| formula | case | theory | remark | result |
|---|---|---|---|---|
| gaseous MoOBr4 | p = 10 Pa, p(N₂) = 100 Pa | unimolecular rate theory on PBE0-D3(BJ) | the same calculation in ωB97M-V missed its lab check on main-group rates | upper-limit log10 k_tot (k_tot in s⁻¹), single-step unimolecular dissociation, all channels, 100 °C -2.8; upper-limit log10 k_tot (k_tot in s⁻¹), single-step unimolecular dissociation, all channels, 200 °C 0.4; upper-limit log10 k_tot (k_tot in s⁻¹), single-step unimolecular dissociation, all channels, 300 °C 2.3; upper-limit log10 k_tot (k_tot in s⁻¹), single-step unimolecular dissociation, all channels, 400 °C 3.6; temperature at which the upper bound on the total single-step unimolecular decomposition rate constant reaches 0.01 s⁻¹ 120 °C |
| gaseous NbBr3 | p = 10 Pa, p(N₂) = 100 Pa | unimolecular rate theory on ωB97M(2)//PBE0-D3(BJ) | the same calculation in ωB97M-V missed its lab check on main-group rates | upper-limit log10 k_tot (k_tot in s⁻¹), single-step unimolecular dissociation, all channels, 100 °C -34.9; upper-limit log10 k_tot (k_tot in s⁻¹), single-step unimolecular dissociation, all channels, 200 °C -24.9; upper-limit log10 k_tot (k_tot in s⁻¹), single-step unimolecular dissociation, all channels, 300 °C -18.4; upper-limit log10 k_tot (k_tot in s⁻¹), single-step unimolecular dissociation, all channels, 400 °C -14.0 |
| gaseous Rh(Me-amd)(CO)2 | 10 Pa in 100 Pa of N2, Me-amd: N,N'-dimethylacetamidinate | unimolecular rate theory on r2SCAN-D4//PBE0-D3(BJ) | the same calculation in ωB97M-V missed its lab check on main-group rates | upper-limit log10 k_tot (k_tot in s⁻¹), single-step unimolecular dissociation, all channels, 100 °C -15.8; upper-limit log10 k_tot (k_tot in s⁻¹), single-step unimolecular dissociation, all channels, 200 °C -8.7; upper-limit log10 k_tot (k_tot in s⁻¹), single-step unimolecular dissociation, all channels, 300 °C -4.0; upper-limit log10 k_tot (k_tot in s⁻¹), single-step unimolecular dissociation, all channels, 400 °C -0.7; temperature at which the upper bound on the total single-step unimolecular decomposition rate constant reaches 0.01 s⁻¹ 360 °C |
| gaseous CpH | p = 10 Pa, p(N₂) = 100 Pa | unimolecular rate theory on ωB97M(2)//PBE0-D3(BJ) | the same calculation in ωB97M-V missed its lab check on main-group rates; faster routes may be missing | upper-limit log10 k_tot (k_tot in s⁻¹), single-step unimolecular dissociation, all channels, 100 °C -31.2; upper-limit log10 k_tot (k_tot in s⁻¹), single-step unimolecular dissociation, all channels, 200 °C -21.0; upper-limit log10 k_tot (k_tot in s⁻¹), single-step unimolecular dissociation, all channels, 300 °C -14.3; upper-limit log10 k_tot (k_tot in s⁻¹), single-step unimolecular dissociation, all channels, 400 °C -9.6; temperature at which the upper bound on the total single-step unimolecular decomposition rate constant reaches 0.01 s⁻¹ 665 °C |
| gaseous HfBr4 | p = 10 Pa, p(N₂) = 100 Pa | unimolecular rate theory on CCSD(T)//PBE0-D3(BJ) | the same calculation in ωB97M-V missed its lab check on main-group rates | upper-limit log10 k_tot (k_tot in s⁻¹), single-step unimolecular dissociation, all channels, 100 °C -43.6; upper-limit log10 k_tot (k_tot in s⁻¹), single-step unimolecular dissociation, all channels, 200 °C -30.8; upper-limit log10 k_tot (k_tot in s⁻¹), single-step unimolecular dissociation, all channels, 300 °C -22.6; upper-limit log10 k_tot (k_tot in s⁻¹), single-step unimolecular dissociation, all channels, 400 °C -17.1 |
| gaseous Rh(acac)3 | 10 Pa in 100 Pa of N2, acac: acetylacetonate | unimolecular rate theory on PBE0-D3(BJ) | the same calculation in ωB97M-V missed its lab check on main-group rates | upper-limit log10 k_tot (k_tot in s⁻¹), single-step unimolecular dissociation, all channels, 100 °C -16.5; upper-limit log10 k_tot (k_tot in s⁻¹), single-step unimolecular dissociation, all channels, 200 °C -8.3; upper-limit log10 k_tot (k_tot in s⁻¹), single-step unimolecular dissociation, all channels, 300 °C -2.9; upper-limit log10 k_tot (k_tot in s⁻¹), single-step unimolecular dissociation, all channels, 400 °C 0.8; temperature at which the upper bound on the total single-step unimolecular decomposition rate constant reaches 0.01 s⁻¹ 320 °C |
| gaseous MoOCl2 | p = 10 Pa, p(N₂) = 100 Pa | unimolecular rate theory on CCSD(T)//PBE0-D3(BJ) | the same calculation in ωB97M-V missed its lab check on main-group rates | upper-limit log10 k_tot (k_tot in s⁻¹), single-step unimolecular dissociation, all channels, 100 °C -44.1; upper-limit log10 k_tot (k_tot in s⁻¹), single-step unimolecular dissociation, all channels, 200 °C -32.1; upper-limit log10 k_tot (k_tot in s⁻¹), single-step unimolecular dissociation, all channels, 300 °C -24.4; upper-limit log10 k_tot (k_tot in s⁻¹), single-step unimolecular dissociation, all channels, 400 °C -19.0 |
| gaseous WF5 | 10 Pa in 100 Pa of N2 | unimolecular rate theory on ωB97M(2)//PBE0-D3(BJ) | the same calculation in ωB97M-V missed its lab check on main-group rates | upper-limit log10 k_tot (k_tot in s⁻¹), single-step unimolecular dissociation, all channels, 100 °C -45.4; upper-limit log10 k_tot (k_tot in s⁻¹), single-step unimolecular dissociation, all channels, 200 °C -32.4; upper-limit log10 k_tot (k_tot in s⁻¹), single-step unimolecular dissociation, all channels, 300 °C -23.9; upper-limit log10 k_tot (k_tot in s⁻¹), single-step unimolecular dissociation, all channels, 400 °C -18.0 |
| gaseous CuO | p = 10 Pa, p(N₂) = 100 Pa | unimolecular rate theory on ωB97M-V//PBE0-D3(BJ) | this method missed its lab check on main-group rates | upper-limit log10 k_tot (k_tot in s⁻¹), single-step unimolecular dissociation, all channels, 100 °C -32.3; upper-limit log10 k_tot (k_tot in s⁻¹), single-step unimolecular dissociation, all channels, 200 °C -24.0; upper-limit log10 k_tot (k_tot in s⁻¹), single-step unimolecular dissociation, all channels, 300 °C -18.7; upper-limit log10 k_tot (k_tot in s⁻¹), single-step unimolecular dissociation, all channels, 400 °C -14.9 |
| gaseous CH3CH(CH3)NCCHNC(CH3)CH3 | p = 10 Pa, p(N₂) = 100 Pa | unimolecular rate theory on PBE0-D3(BJ) | the same calculation in ωB97M-V missed its lab check on main-group rates; faster routes may be missing | upper-limit log10 k_tot (k_tot in s⁻¹), single-step unimolecular dissociation, all channels, 100 °C -5.0; upper-limit log10 k_tot (k_tot in s⁻¹), single-step unimolecular dissociation, all channels, 200 °C 0.5; upper-limit log10 k_tot (k_tot in s⁻¹), single-step unimolecular dissociation, all channels, 300 °C 3.8; upper-limit log10 k_tot (k_tot in s⁻¹), single-step unimolecular dissociation, all channels, 400 °C 5.5; temperature at which the upper bound on the total single-step unimolecular decomposition rate constant reaches 0.01 s⁻¹ 150 °C |
| gaseous CH2CCHCCH | p = 10 Pa, p(N₂) = 100 Pa | unimolecular rate theory on ωB97M(2)//PBE0-D3(BJ) | the same calculation in ωB97M-V missed its lab check on main-group rates; faster routes may be missing | upper-limit log10 k_tot (k_tot in s⁻¹), single-step unimolecular dissociation, all channels, 100 °C -32.5; upper-limit log10 k_tot (k_tot in s⁻¹), single-step unimolecular dissociation, all channels, 200 °C -22.0; upper-limit log10 k_tot (k_tot in s⁻¹), single-step unimolecular dissociation, all channels, 300 °C -15.2; upper-limit log10 k_tot (k_tot in s⁻¹), single-step unimolecular dissociation, all channels, 400 °C -10.4; temperature at which the upper bound on the total single-step unimolecular decomposition rate constant reaches 0.01 s⁻¹ 695 °C |
| gaseous IrH(CO)4 | p = 10 Pa, p(N₂) = 100 Pa | unimolecular rate theory on ωB97M(2)//PBE0-D3(BJ) | the same calculation in ωB97M-V missed its lab check on main-group rates | upper-limit log10 k_tot (k_tot in s⁻¹), single-step unimolecular dissociation, all channels, 100 °C 1.6; upper-limit log10 k_tot (k_tot in s⁻¹), single-step unimolecular dissociation, all channels, 200 °C 3.8; upper-limit log10 k_tot (k_tot in s⁻¹), single-step unimolecular dissociation, all channels, 300 °C 5.0; upper-limit log10 k_tot (k_tot in s⁻¹), single-step unimolecular dissociation, all channels, 400 °C 5.8 |
| gaseous MoO2Br2 | 10 Pa in 100 Pa of N2 | unimolecular rate theory on CCSD(T)//PBE0-D3(BJ) | the same calculation in ωB97M-V missed its lab check on main-group rates | upper-limit log10 k_tot (k_tot in s⁻¹), single-step unimolecular dissociation, all channels, 100 °C -31.8; upper-limit log10 k_tot (k_tot in s⁻¹), single-step unimolecular dissociation, all channels, 200 °C -22.0; upper-limit log10 k_tot (k_tot in s⁻¹), single-step unimolecular dissociation, all channels, 300 °C -15.8; upper-limit log10 k_tot (k_tot in s⁻¹), single-step unimolecular dissociation, all channels, 400 °C -11.5 |
| gaseous Al(MeCp)I2 | 10 Pa in 100 Pa of N2 | unimolecular rate theory on PBE0-D3(BJ) | the same calculation in ωB97M-V missed its lab check on main-group rates | upper-limit log10 k_tot (k_tot in s⁻¹), single-step unimolecular dissociation, all channels, 100 °C -16.4; upper-limit log10 k_tot (k_tot in s⁻¹), single-step unimolecular dissociation, all channels, 200 °C -10.3; upper-limit log10 k_tot (k_tot in s⁻¹), single-step unimolecular dissociation, all channels, 300 °C -6.2; upper-limit log10 k_tot (k_tot in s⁻¹), single-step unimolecular dissociation, all channels, 400 °C -3.4; temperature at which the upper bound on the total single-step unimolecular decomposition rate constant reaches 0.01 s⁻¹ 455 °C |
| gaseous BH2I | p = 10 Pa, p(N₂) = 100 Pa | unimolecular rate theory on r2SCAN-D4//PBE0-D3(BJ) | the same calculation in ωB97M-V missed its lab check on main-group rates | upper-limit log10 k_tot (k_tot in s⁻¹), single-step unimolecular dissociation, all channels, 100 °C -36.8; upper-limit log10 k_tot (k_tot in s⁻¹), single-step unimolecular dissociation, all channels, 200 °C -26.6; upper-limit log10 k_tot (k_tot in s⁻¹), single-step unimolecular dissociation, all channels, 300 °C -20.0; upper-limit log10 k_tot (k_tot in s⁻¹), single-step unimolecular dissociation, all channels, 400 °C -15.4 |
| gaseous MoBr4 | p = 10 Pa, p(N₂) = 100 Pa | unimolecular rate theory on CCSD(T)//PBE0-D3(BJ) | the same calculation in ωB97M-V missed its lab check on main-group rates | upper-limit log10 k_tot (k_tot in s⁻¹), single-step unimolecular dissociation, all channels, 100 °C -21.1; upper-limit log10 k_tot (k_tot in s⁻¹), single-step unimolecular dissociation, all channels, 200 °C -13.7; upper-limit log10 k_tot (k_tot in s⁻¹), single-step unimolecular dissociation, all channels, 300 °C -9.0; upper-limit log10 k_tot (k_tot in s⁻¹), single-step unimolecular dissociation, all channels, 400 °C -5.8; temperature at which the upper bound on the total single-step unimolecular decomposition rate constant reaches 0.01 s⁻¹ 585 °C |